DFT results

When MnSe (P63/mmc) (+0.5% biaxial strain in the (10-10) plane) is calculated with DFT (PBE), the maximum local spin moment is 3.899 μB.
We ran PBE+U on Ni2PO5 (I4_1/amd, tetragonal) and found that its maximum local spin moment is 1.650 μB.
We ran DFT (r2SCAN) on Li2CoNiO4 (Imma) and found that its maximum local spin moment is 1.090 μB.
When HfTi2TaO8 (Pm, monoclinic) (lattice parameters set to HfTi2VO8 values) is calculated with hybrid DFT (HSE06), the maximum local spin moment is 0.361 μB.